DFT results

| Compound | Space group | Method | Computed band gap [eV] |
|---|---|---|---|
| HgLiCsSe2 | I-4m2, no. 119 | HSE | 1.77 |
| Ti3RhCo2 | P4/mmm | r²SCAN | 0.00 |